Calculated properties

When yttrium gallium silicide (Y2GaSi2) (C2/m) is calculated with r2SCAN, the average QTAIM atomic volume of Y is 16.5 Å³, the average QTAIM atomic volume of Ga is 21.0 Å³ and the average QTAIM atomic volume of Si is 24.5 Å³.